Computed values

substitutional nitrogen impurity (N_O) in amorphous InGaZnO₄, on a host O site, original nearest neighbours Ga (1.85 Å), Ga (1.86 Å) and Zn (2.11 Å); HSE06 (relaxed in HSE06) (remark: a learned potential made the glass; not checked against measurements, and a related check on crystals missed; one site in one model); (0/1-) thermodynamic transition level below the conduction band edge: 0.89 eV; acceptor ionization energy (0/1-): 1.51 eV